monoclinic HfO2 [P21/c], interstitial Ag, charge +1 / DFT (r2SCAN) (remark: such values missed their lab check) / initial-state ΔBE(O 1s) vs. defect-free crystal (single atom at r = 3.2 Å from defect center): 0.19 eV / initial-state ΔBE(O 1s) vs. defect-free crystal (single atom at r = 3.3 Å from defect center): 0.27 eV / initial-state ΔBE(O 1s) vs. defect-free crystal (single atom at r = 4.4 Å from defect center): 0.38 eV
low quartz (silica), arsenic–aluminum defect pair (As_Si–Al_Si), q = 0 / DFT (r2SCAN) (remark: such values missed their lab check) / initial-state ΔBE(O 1s) vs. defect-free crystal (single atom at r = 0.7 Å from defect center): 0.78 eV / initial-state ΔE_B(O 1s), defective minus perfect crystal, for a single atom 2.3 Å from the defect centre (lower signed value of 2 site types there): -1.20 eV / O 1s BE shift vs. defect-free bulk in the initial-state approximation (single atom 2.3 Å from the defect centre, higher-valued of 2 environments at this distance): 1.52 eV / initial-state ΔE_B(O 1s), defective minus perfect crystal, for a single atom 2.7 Å from the defect centre (lower signed value of 2 site types there): -1.30 eV / O 1s BE shift vs. defect-free bulk in the initial-state approximation (single atom 2.7 Å from the defect centre, higher-valued of 2 environments at this distance): 1.55 eV / initial-state ΔBE(O 1s) vs. defect-free crystal (single atom at r = 2.8 Å from defect center): -1.29 eV
HfZrO4 [Pc], C on O's site next to C on O's site, polar orthorhombic phase, Hf and Zr in alternate (001) planes, charge +2, on the O site with 2 Hf at 2.04 to 2.13 Å and 1 Zr at 2.17 Å and the O site with 2 Hf at 2.04 to 2.14 Å and 1 Zr at 2.17 Å / DFT (r2SCAN) (remark: such values missed their lab check) / initial-state ΔBE(O 1s) vs. defect-free crystal (single atom at r = 3.5 Å from defect center): 0.54 eV / initial-state ΔBE(O 1s) vs. defect-free crystal (single atom at r = 3.6 Å from defect center): 0.60 eV / initial-state ΔBE(O 1s) vs. defect-free crystal (single atom at r = 3.7 Å from defect center): 0.29 eV / initial-state ΔE_B(O 1s), defective minus perfect crystal, for a single atom 3.9 Å from the defect centre (lower signed value of 2 site types there): 0.34 eV / O 1s BE shift vs. defect-free bulk in the initial-state approximation (single atom 3.9 Å from the defect centre, higher-valued of 2 environments at this distance): 0.62 eV / initial-state ΔBE(O 1s) vs. defect-free crystal (single atom at r = 4.6 Å from defect center): 0.50 eV
bixbyite indium oxide [Ia-3, cubic], vacancy–magnesium defect pair (Vac_O–Mg_In), q = +1, 6-fold coordinated In site, host In–O bond lengths 2.13–2.23 Å / DFT (r2SCAN) (remark: such values missed their lab check) / initial-state ΔBE(O 1s) vs. defect-free crystal (single atom at r = 3.6 Å from defect center): 0.79 eV / initial-state ΔBE(O 1s) vs. defect-free crystal (single atom at r = 3.7 Å from defect center): 0.50 eV / initial-state ΔBE(O 1s) vs. defect-free crystal (single atom at r = 3.8 Å from defect center): 0.89 eV / initial-state ΔBE(O 1s) vs. defect-free crystal (single atom at r = 5.2 Å from defect center): 0.55 eV
α-alumina, fluorine–carbon defect pair (F_O–C_Al), q = +2 / DFT (r2SCAN) (remark: such values missed their lab check) / initial-state O 1s core-level binding-energy shift relative to the perfect crystal, averaged over 2 atoms 1.6 Å from the defect center: 3.31 eV / initial-state ΔBE(O 1s) vs. defect-free crystal (single atom at r = 2.3 Å from defect center): -0.36 eV / initial-state ΔE_B(O 1s), defective minus perfect crystal, for a single atom 2.4 Å from the defect centre (lower signed value of 2 site types there): -0.35 eV / O 1s BE shift vs. defect-free bulk in the initial-state approximation (single atom 2.4 Å from the defect centre, higher-valued of 2 environments at this distance): 3.25 eV / initial-state ΔBE(O 1s) vs. defect-free crystal (single atom at r = 2.5 Å from defect center): 1.08 eV / initial-state ΔE_B(O 1s), defective minus perfect crystal, for a single atom 3.5 Å from the defect centre (lower signed value of 2 site types there): 0.35 eV
beta-gallium oxide, vacancy–sulfur defect pair (Vac_O–S_O), q = 0, 3-fold coordinated O site, host O–Ga bond lengths 1.84–1.94 Å / DFT (r2SCAN) (remark: such values missed their lab check) / initial-state ΔBE(O 1s) vs. defect-free crystal (single atom at r = 2.6 Å from defect center): -0.22 eV / initial-state ΔBE(O 1s) vs. defect-free crystal (single atom at r = 3.1 Å from defect center): -0.18 eV / initial-state ΔBE(O 1s) vs. defect-free crystal (single atom at r = 3.2 Å from defect center): 0.30 eV / initial-state ΔBE(O 1s) vs. defect-free crystal (single atom at r = 3.3 Å from defect center): -0.22 eV / initial-state ΔBE(O 1s) vs. defect-free crystal (single atom at r = 3.7 Å from defect center): 0.15 eV / initial-state ΔE_B(O 1s) w.r.t. perfect crystal (avg. of 2 atoms at r = 3.8 Å from defect center, lower-valued of 2 site types at this r): -0.17 eV
monoclinic ZrO2 [P21/c], Cl on O's site next to interstitial O, charge +1, on the O site with 3 Zr at 2.05 to 2.16 Å / DFT (r2SCAN) (remark: such values missed their lab check) / initial-state ΔBE(O 1s) vs. defect-free crystal (single atom at r = 1.4 Å from defect center): 2.07 eV / initial-state ΔBE(O 1s) vs. defect-free crystal (single atom at r = 2.3 Å from defect center): 0.17 eV / initial-state ΔBE(O 1s) vs. defect-free crystal (single atom at r = 2.6 Å from defect center): 2.69 eV / initial-state ΔBE(O 1s) vs. defect-free crystal (single atom at r = 2.7 Å from defect center): 0.35 eV / initial-state ΔBE(O 1s) vs. defect-free crystal (single atom at r = 2.9 Å from defect center): 0.24 eV / initial-state ΔBE(O 1s) vs. defect-free crystal (single atom at r = 3.2 Å from defect center): 0.30 eV
InGaZnO4 [P2/m], interstitial H next to interstitial O, Ga and Zn ordered in rows, charge -1 / DFT (r2SCAN) (remark: such values missed their lab check) / initial-state ΔBE(O 1s) vs. defect-free crystal (single atom at r = 0.5 Å from defect center): -0.70 eV / initial-state O 1s core-level binding-energy shift relative to the perfect crystal, averaged over 3 atoms 2.3 Å from the defect center: -0.35 eV / initial-state O 1s core-level binding-energy shift relative to the perfect crystal, averaged over 2 atoms 2.5 Å from the defect center: -1.25 eV / initial-state ΔBE(O 1s) vs. defect-free crystal (single atom at r = 2.6 Å from defect center): -1.01 eV / initial-state ΔBE(O 1s) vs. defect-free crystal (single atom at r = 3.4 Å from defect center): -0.17 eV / initial-state ΔBE(O 1s) vs. defect-free crystal (single atom at r = 3.5 Å from defect center): -0.47 eV